{"compound": "Cr2OsO6", "space_group": "P42/mnm", "method": "r2SCAN+U", "magnetization [T]": 0.00, "energy gain of the FM state over the most stable alternative spin configuration [meV per magnetic atom]": -41.6}
{"compound": "VO", "space_group": "Pmmn", "method": "r2SCAN+U", "magnetization [T]": 0.00, "energy gain of the FM state over the most stable alternative spin configuration [meV per magnetic atom]": -329.3}
{"compound": "Mn5O8", "space_group": "R-3m", "method": "r2SCAN+U", "magnetization [T]": 1.59, "energy gain of the FM state over the most stable alternative spin configuration [meV per magnetic atom]": 2.8}
{"compound": "Ba2PdTeO6", "space_group": "Fm-3m", "method": "r2SCAN", "magnetization [T]": 0.00}
{"compound": "NaCuNiF6", "space_group": "P-31c", "method": "r2SCAN+U", "magnetization [T]": 0.00, "energy gain of the FM state over the most stable alternative spin configuration [meV per magnetic atom]": -121}
{"compound": "Sr2AlRuO6", "space_group": "Fm-3m", "method": "r2SCAN", "magnetization [T]": 0.00, "energy gain of the FM state over the most stable alternative spin configuration [meV per magnetic atom]": -83}
{"compound": "MnRuO4", "space_group": "I41md", "method": "r2SCAN+U", "remark": "the magnetic order is undecided", "magnetization [T]": 0.00, "modulus of the electron spin polarization P(EF) [%]": 0.0}
{"compound": "Ba2NiIrO6", "space_group": "C2/m", "method": "r2SCAN+U", "magnetization [T]": 0.00}
{"compound": "Ac2NiMnO6", "space_group": "R-3", "method": "r2SCAN+U", "magnetization [T]": 0.48, "energy gain of the FM state over the most stable alternative spin configuration [meV per magnetic atom]": 42}
{"compound": "Sr2CrNbO6", "space_group": "Fm-3m", "method": "r2SCAN+U", "magnetization [T]": 0.00}
{"compound": "CrVAs2O6", "space_group": "P-31c", "method": "r2SCAN+rVV10", "remark": "the magnetic order is undecided", "magnetization [T]": 0.00}
{"compound": "CoVO3", "space_group": "P-1", "method": "r2SCAN", "magnetization [T]": 0.00, "energy gain of the FM state over the most stable alternative spin configuration [meV per magnetic atom]": -15}
{"compound": "Sr2AlOsO6", "space_group": "Fm-3m", "method": "HSE06", "magnetization [T]": 0.00}
{"compound": "Ba3FeN3", "space_group": "P63/m", "method": "r2SCAN", "magnetization [T]": 0.00, "modulus of the electron spin polarization P(EF) [%]": 0.0, "energy gain of the FM state over the most stable alternative spin configuration [meV per magnetic atom]": -45}
{"compound": "ilmenite-type MnVO3", "space_group": "P-1", "method": "r2SCAN+U", "magnetization [T]": 0.00, "energy gain of the FM state over the most stable alternative spin configuration [meV per magnetic atom]": -9}
{"compound": "FeN", "space_group": "F-43m", "method": "r2SCAN", "magnetization [T]": 0.00, "energy gain of the FM state over the most stable alternative spin configuration [meV per magnetic atom]": -261.2}
{"compound": "KCoFe3O7", "space_group": "P3", "method": "r2SCAN+U", "magnetization [T]": 0.00, "energy gain of the FM state over the most stable alternative spin configuration [meV per magnetic atom]": -324}
{"compound": "FeCr2Se4", "space_group": "C2/m", "method": "r2SCAN", "remark": "the magnetic order is undecided", "magnetization [T]": 0.00, "energy gain of the FM state over the most stable alternative spin configuration [meV per magnetic atom]": -16}
{"compound": "K2RuNbO6", "space_group": "Fm-3m", "method": "r2SCAN", "magnetization [T]": 0.00, "energy gain of the FM state over the most stable alternative spin configuration [meV per magnetic atom]": -163.5}
{"compound": "Heusler Rh2MnSn", "space_group": "Fm-3m", "method": "r2SCAN", "magnetization [T]": 0.96, "modulus of the electron spin polarization P(EF) [%]": 64, "energy gain of the FM state over the most stable alternative spin configuration [meV per magnetic atom]": 38, "experiment": "saturation moment per atom 0.775 μB (L21, spontaneous magnetisation at 4.2 or 5 K)"}
{"compound": "Fe2O3", "space_group": "P-3m1", "method": "r2SCAN+U", "magnetization [T]": 0.79, "energy gain of the FM state over the most stable alternative spin configuration [meV per magnetic atom]": -201, "experiment": "Fe2O3 (γ (maghemite)): saturation magnetisation 0.524 T"}
{"compound": "Sm3Fe4ThO12", "space_group": "R3", "method": "HSE06", "remark": "4f moments left out", "magnetization [T]": 0.05}
{"compound": "EuCoO3 perovskite", "method": "r2SCAN", "magnetization [T]": 1.33, "modulus of the electron spin polarization P(EF) [%]": 92, "energy gain of the FM state over the most stable alternative spin configuration [meV per magnetic atom]": 5}
{"compound": "V3Ni5Be8", "space_group": "I4/mmm", "method": "r2SCAN+rVV10", "magnetization [T]": 0.00, "modulus of the electron spin polarization P(EF) [%]": 0.0}